Computed values

When CdHg₂S₃ in Cc is calculated with r2SCAN, the volume per atom is 25.9 Å³ per atom.

When AlMo8 in I4/mmm is calculated with LDA, the N(E) within ~0.2 eV of EF is 0.560 states/eV per atom.

We ran r2SCAN on Cs₂KRbTe₆ in Cm and found that its Hill shear modulus is 7.26 GPa, its Hill-averaged Young's modulus is 18.30 GPa, its Poisson's ratio (Voigt–Reuss–Hill average) is 0.259, its longitudinal sound velocity vl (polycrystalline) is 2.257 km/s and its polycrystalline shear wave velocity is 1.286 km/s.

When Co2Pt4AuCu in P4mm is calculated with EAM (force field), the volume per atom is 13.7 Å³ per atom.

We ran MS-B86bl on PdTe₂Br₆ in P1̄ (at 6 GPa) and found that its CBM effective mass is 0.47 m_e.

When Cs2TaCl6 (Fm-3m) is measured, the formation enthalpy is -1711 kJ/mol (single crystal, 298 K). We ran PBEsol on Cs₂TaCl₆ in P3̄m1 and found that its ΔHf is -1.70 eV/atom.

When Sc4SiPS2 in Fmmm is calculated with PBEsol, the N(E) within ~0.4 eV of EF is 0.287 states/eV per atom and the energy relative to the I4̄m2 ordering is 10.13 meV per atom.

We ran r2SCAN on ZnTa₂O₆ in C2 (+1.2% biaxial strain in the (001) plane) (remark: doubtful) and found that its CBM effective mass is 1.27 m_e.

When Nb3Mo13 in Amm2 (at 10 GPa) is calculated with HSE06, the calculated bandgap energy is 0.00 eV.

We ran vdW-DF on Au5LaS4 in P-1 and found that its calculated bandgap energy is 1.11 eV.

When SrAu₂Ga₂ in P4/nmm (at 3 GPa) is calculated with LDA, the volume per atom is 19.8 Å³ per atom.

When PdPt₄Ni₃ in I4/mmm is calculated with PBEsol, the ΔHf is -0.07 eV/atom.

We ran r2SCAN on Ca₄BiS₂Cl in I4/mmm and found that its ΔHf is -1.97 eV/atom.

When BaCo₃Cu₂ in P6/mmm is calculated with HSE06 (remark: without LO-TO splitting), the maximum zone-center phonon frequency (no LO-TO splitting) is 212 cm^-1.

When Na3TaO4 in I-42m is calculated with PBEsol, the volume per atom is 16.0 Å³ per atom.

We ran MEAM (force field) on V₂Pd₃ in I4/mmm (-1.5% uniaxial strain along [110]) and found that its elastic strain energy is 1.069 meV per atom and its uniaxial stress (tension positive) is -1.559 GPa.